## Cu2Ag7 (C2/m, no. 12), neutral Cu-site vacancy, 36-atom cell, Cu-rich
DFT-PBEsol results
formation energy: 0.60 eV

## Ti6CuGa2 (P-62m), (10-10) surface, 6.3 Å film
DFT-HSE06 results
remark: doubtful: it includes the strain energy of another functional's geometry
surface energy: 2.22 J/m²

## ordered AlP0.2As0.2Sb0.6 (R3m, no. 160)
DFT-HSE06 results
volume: 26.1 Å³ per atom

## ordered PbS0.25Te0.625Se0.125 (P2/m, no. 10)
HSE12 results
computed band gap: 1.05 eV

## K2NiF4-type dicalcium silicate (I4/mmm, no. 139), substitutional Sn on the Si site, 1 in 9
DFT-r2SCAN results
substitution energy: 4.73 eV

## Bi4BaO6Br2 (I4/mmm, no. 139), substitutional N on the O site (next to 2 Bi), 1 in 12
rVV10 results
density of states within about 0.4 eV of the Fermi level: 0.232 states/eV per atom

## ordered In0.25Ga0.75Se0.75S0.25, substitutional Zn on the Ga site (next to 1 In, 1 S and 2 Se) in a sheet, 1 in 12
optPBE-vdW results
remark: doubtful
ionization energy: 5.74 eV

## ordered Ta1.5Nb2.5Si3 (Amm2, no. 38)
DFT-PBEsol results
density of states within about 0.4 eV of the Fermi level: 0.528 states/eV per atom
energy of mixing from Nb4Si3 and Ta4Si3 in the I4/mmm structure: 0.443 meV/atom

## GaMgAs (C2, no. 5), (001) slab, 15.0 Å film
DFT-r2SCAN results
remark: doubtful: the cell's symmetry or starting geometry may have kept it from a lower structure
density of states within about 0.2 eV of the Fermi level: 0.048 states/eV per atom

## PbLu2Cl2 (R-3m, no. 166), ultrathin sheet, 1 layer
DFT (LDA) results
density of states within about 0.2 eV of the Fermi level: 0.208 states/eV per atom

## Bi2GaHf6 (P-62m, no. 189), (10-10) slab, 6.6 Å film
HSE12s results
remark: doubtful: it includes the strain energy of another functional's geometry
surface energy: 1.46 J/m²

## PdMg3, (11-20) surface slab, about 12 Å thick, with Au for the outermost Mg
DFT-r2SCAN results
work function: 4.55 eV

## Cu4Pd5 (I4/mmm, no. 139), neutral Pd-site vacancy (next to 6 Cu and 6 Pd), 27-atom cell
BEEF-vdW results
density of states within about 0.4 eV of the Fermi level: 0.872 states/eV per atom

## Al2Co2RhIrMn2 (P-4m2, no. 115)
DFT-PBEsol results
lattice constant a: 4.118 Å
lattice constant c: 5.817 Å

## Ni2CoFe2Mn (P4mm, no. 99)
DFT-r2SCAN results
remark: doubtful: it includes the strain energy of another functional's geometry
formation energy: 0.05 eV per atom

## InHf4C2As (P-6m2, no. 187)
PET-MAD-S 1.6 (machine-learned potential) results
lowest optical phonon at the zone centre (negative if imaginary): 57.88 cm⁻¹

## CrGaB2O6 (R-3), Si substituting for B, 1 in 8
TASK results
computed widest gap near the Fermi level: 2.336 eV
computed gap between filled and empty levels: 0.000 eV

## In3Pd2Ca2, (110) surface slab, about 8 Å thick (on the ordered crystal's own axes), with Sr for the outermost Ca
BEEF-vdW results
computed band gap: 0.00 eV

## Fe11Si5 (Pm-3m, no. 221)
DFT-r2SCAN results
density of states within about 0.4 eV of the Fermi level: 0.720 states/eV per atom
spin polarisation near the Fermi level: -10.95 %
largest spin moment on one atom: 2.828 μB

## LaAu2AgAl2 (P-3m1), (11-20) surface, 11.0 Å film
HISS results
work function: 4.05 eV

## Mg5CuNi2O8 (P4/mmm), neutral Mg vacancy (site 1 of 2), 32-atom cell, from the pure elements
DFT-PBEsol results
remark: doubtful
formation energy: 4.57 eV

## V2Mo2Ge3Si5 (Amm2), Hf substituting for V (next to 3 Ge and 7 Si), 1 in 6
HSE12 results
density of states within about 0.4 eV of the Fermi level: 0.227 states/eV per atom

## SnPtSe4 (P-3m1), neutral Pt vacancy, 48-atom cell
rVV10 results
density of states within about 0.4 eV of the Fermi level: 0.268 states/eV per atom

## ordered Rb0.5Na2.5As (P3m1, no. 156)
DFT-r2SCAN results
lattice constant a: 5.069 Å
lattice constant c: 10.24 Å
density: 2.553 g/cm³
mean distance to the nearest neighbour: 3.010 Å
mean distance from Rb to its 11 nearest neighbours: 3.634 Å